polonium dioxide in Fm-3m, #225, under biaxial strain of +1% in the (001) plane by HISS+SOC → calculated electronic band gap 2.15 eV